DFT results

| Formula | Symmetry | Functional | Result |
|---|---|---|---|
| Ag3AuCl4 | P-43m | GFN1-xTB (tight binding) | volume 27.7 Å³ per atom |
| Sr2ZrNbO6 | P4/mmm | PW91 | density of states within about 0.2 eV of the Fermi level 0.211 states/eV per atom |